Simulation summary

CaPt3Ge [#99] / r2SCAN meta-GGA / free-carrier plasma frequency 4.48 eV / Fermi velocity vF (rms) 7.73 ×10⁵ m/s / λ × ρ0 19.8 ×10⁻¹⁶ Ω m² / minimum plasma frequency 4.12 eV / max. plasma freq. 5.13 eV / best-axis ρλ 15.1 ×10⁻¹⁶ Ω m²